Calculations on an Au-vacancy complex (Au_Ni–v_Ni) in fcc nickel (lowest-energy structure on the migration pathway) with RPBE yield an on-site magnetic moment of the solute of 0.0 Bohr magnetons and a total magnetization change on defect formation of -1.5 Bohr magnetons.
With RPBE, we obtain for a Co-vacancy complex (Co_Ta–v_Ta) in body-centered cubic elemental tantalum (lowest-energy structure on the migration pathway) an on-site magnetic moment of the solute of 0.0 Bohr magnetons and a total magnetization change on defect formation of 0.0 Bohr magnetons.
With DFT-PBEsol, we obtain for a Pt-vacancy complex (Pt_Co–v_Co) in alpha-cobalt metal (lowest-energy structure on the migration pathway) an on-site magnetic moment of the solute of 0.4 Bohr magnetons and a total magnetization change on defect formation of -2.2 Bohr magnetons.
With DFT (r2SCAN), we obtain for a Re-vacancy complex (Re_Au–v_Au) in fcc gold (lowest-energy structure on the migration pathway) an on-site magnetic moment of the solute of 2.2 Bohr magnetons and a total magnetization change on defect formation of 3.0 Bohr magnetons.